[r2SCAN-L] Hf2Te3OCl4 (space group Cm) (remark: doubtful: it includes the strain energy of another functional's geometry): enthalpy of formation = -1.59 eV/atom
[DFT-PBEsol] Y-Ti-Ru compound YTi2Ru3 (space group P4/mmm): enthalpy of formation = -0.54 eV/atom
[PET-OMAD-S (machine-learned potential)] Cd5SnSeTe5 (space group Cm): enthalpy of formation = -0.30 eV/atom
[SevenNet-0 (machine-learned potential)] Sc-Fe-Cu compound Sc5Fe4Cu (space group P4/mmm): enthalpy of formation = -0.20 eV/atom
[PET-OMAD-S (machine-learned potential)] Cu3AsCl3 (space group Pm): enthalpy of formation = -0.32 eV/atom
[DFT-PBEsol] CaSO (space group Imm2): enthalpy of formation = -1.77 eV/atom
[PET-OMAD-S (machine-learned potential)] ordered GaAs0.8Sb0.2 (space group R-3m): enthalpy of formation = -0.04 eV/atom
[DFT-r2SCAN] LaIn2BiTe4 (lanthanum indium bismuth telluride) (space group P2/m): enthalpy of formation = -0.75 eV/atom
[MACE-MPA-0 (machine-learned potential)] Mo-Fe compound Mo5Fe3 (space group Cmmm): enthalpy of formation = 0.17 eV/atom
[MACE-MPA-0 (machine-learned potential)] CdAuSb (cadmium gold antimonide) (space group P6_3mc): enthalpy of formation = -0.07 eV/atom
[TM] Ti-Pd-Pt compound Ti10PdPt (space group C2/m): enthalpy of formation = -0.24 eV/atom
[DFT (LDA)] RbMg4As3 (rubidium magnesium arsenide) (space group P4/mmm): enthalpy of formation = -0.64 eV/atom
[DFT-r2SCAN] Sc-Pt-Bi compound Sc2Pt8Bi (space group P4/mmm): enthalpy of formation = -0.85 eV/atom
[MACE-MPA-0 (machine-learned potential)] Ni6PtPd (space group Cm): enthalpy of formation = -0.02 eV/atom
[DFT-PBEsol] LaIn2 (space group P6/mmm): enthalpy of formation = -0.55 eV/atom
[rSCAN] Ga2AlN2Sb (space group P63mc) (remark: doubtful: it includes the strain energy of another functional's geometry): enthalpy of formation = -0.32 eV/atom
[PET-OMat-S+D3(BJ) (machine-learned potential)] Pb3Mg3Se5Te (space group P3m1): enthalpy of formation = -0.70 eV/atom
[PET-OMat-S (machine-learned potential)] SrNiPdSi (strontium nickel palladium silicide) (space group P6_3mc): enthalpy of formation = -0.58 eV/atom
[PET-OMat-S (machine-learned potential)] Mo2TiSe6 (molybdenum titanium selenide) (space group P-31m) (remark: doubtful: it includes the strain energy of another functional's geometry): enthalpy of formation = -0.65 eV/atom
[DFT-PBEsol] Zn3Be2S3Te2 (space group R3m): enthalpy of formation = -0.56 eV/atom
[DFT-PBEsol] Ba3In2Ge4 (barium indium germanide) (space group C2/m): enthalpy of formation = -0.54 eV/atom
[optPBE-vdW] Al4Ga4Sb5As3 (space group P3m1): enthalpy of formation = -0.25 eV/atom
[DFT-PBEsol] HfTa3Nb3C7 (space group R3m): enthalpy of formation = -0.72 eV/atom
[PET-OMAD-S (machine-learned potential)] Sc-Rh-Zn compound Sc5RhZn4 (space group P4/mmm): enthalpy of formation = -0.52 eV/atom
[SOGGA] RuNi5Cu4 (space group P4/mmm): enthalpy of formation = 0.06 eV/atom
[MS-B86bl] Pb2CdSnTe4 (lead cadmium tin telluride) (space group I4/mmm) (remark: doubtful: it includes the strain energy of another functional's geometry): enthalpy of formation = -0.31 eV/atom
[DFT-r2SCAN] AgSc2CSn (space group P4/mmm): enthalpy of formation = -0.41 eV/atom
[DFT-PBEsol] YCaB2O6 (space group R-3): enthalpy of formation = -2.81 eV/atom
[vdW-DF2] Ni-Ag-Cu-In compound Ni2AgCuIn2 (space group P3m1) (remark: doubtful: it includes the strain energy of another functional's geometry): enthalpy of formation = 0.25 eV/atom
[BLYP] Ba3SiN3 (space group R-3) (remark: doubtful: it includes the strain energy of another functional's geometry): enthalpy of formation = -0.71 eV/atom
[SevenNet-0 (machine-learned potential)] Al3Ag3Y3SrBa2 (space group Imm2): enthalpy of formation = -0.15 eV/atom
[mBEEF] NaRhF6 (sodium rhodium fluoride) (space group R-3) (remark: doubtful: it includes the strain energy of another functional's geometry): enthalpy of formation = -2.01 eV/atom